{"formula": "the aqueous cleavage of the Ga-As bond of Ga(OH)2(H2O)-AsH2 (a cluster model of GaAs) by water", "case": "no further explicit waters, etchant at 1 mol/L, hydrolysis", "xc": "ωB97M-V/SMD//B3LYP-D4", "remark": "this method missed its lab check; includes the metal's uptake of water; the metal may hold too few waters", "electronic energy of the reactant complex relative to the isolated reactants [kJ mol⁻¹]": -31.1, "electronic energy of the first transition state relative to the separated reactants (2 H transfers) [kJ/mol]": 72.5, "electronic energy of the intermediate relative to the separated reactants (with the bond whole and no new group other than water on the metal) [kJ/mol]": 5.8, "ΔE_el(separated reactants → product complex) [kJ mol⁻¹]": -5.1}
{"formula": "H₃PO₄-assisted hydrolysis of the Si–Si bond in the silicon cluster model Si(SiH₃)(OH)₂-SiH₃ in aqueous solution", "case": "explicit solvation by 3 extra waters, 1 molar etchant, direct channel, not via an adduct", "xc": "ωB97M-V/SMD//B3LYP-D4", "remark": "this method missed its lab check", "electronic energy of the reactant complex relative to the isolated reactants [kJ mol⁻¹]": -46.8, "electronic energy of the first transition state relative to the separated reactants (Si-O forms, Si-Si breaks and H transfer) [kJ/mol]": 36.9, "E_el(INT, bond broken, new group on the center) − E_el(separated reactants) [kJ mol⁻¹]": 28.3, "E_el(TS2, 3 H transfers) − E_el(separated reactants) [kJ mol⁻¹]": 45.5, "ΔE_el(separated reactants → product complex) [kJ mol⁻¹]": -145.1}